DFT results

With HSE06 on r²SCAN geometries, we obtain for a Zn atom (neighbours O at 1.90, 1.94 and 1.98 Å; nearest metal In at 2.93 Å; 2.08 Å from the defect) at an O vacancy (charge +1; the missing O was bonded to 1 Ga and 3 Zn; nearest metals Ga at 1.9 Å, Zn at 2.1 Å, Zn at 2.8 Å, Zn at 3.1 Å and Ga at 3.3 Å) in amorphous InGaZnO₄ cooled from the melt at 3 K/ps (remark: not checked against measurements; a learned potential made the glass; it may ionize in a larger cell; the isotropic part lacks core polarization; this form is never the stable one in HSE06) an isotropic ⁶⁷Zn hyperfine coupling of 39.2 MHz, a principal ⁶⁷Zn hyperfine value (smallest in size) of 35.7 MHz, a principal ⁶⁷Zn hyperfine value (middle in size) of 37.9 MHz and a principal ⁶⁷Zn hyperfine value (largest in size) of 43.9 MHz.

With HSE06 on r²SCAN geometries, we obtain for a Zn atom (neighbours O at 1.92, 1.94, 1.96 and 2.02 Å; nearest metal Ga at 2.70 Å; 2.36 Å from the defect) at interstitial H (charge 0; as H on metal; nearest metals Zn at 1.7 Å, Zn at 1.7 Å, Zn at 2.4 Å, Ga at 3.0 Å and Ga at 3.3 Å) in amorphous Ga-Zn oxide (Ga:Zn = 1:5) (remark: a learned potential made the glass; the isotropic part lacks core polarization; this form is never the stable one in HSE06) an isotropic ⁶⁷Zn hyperfine coupling of -8.9 MHz, a principal ⁶⁷Zn hyperfine value (smallest in size) of -8.3 MHz, a principal ⁶⁷Zn hyperfine value (middle in size) of -9.1 MHz and a principal ⁶⁷Zn hyperfine value (largest in size) of -9.3 MHz.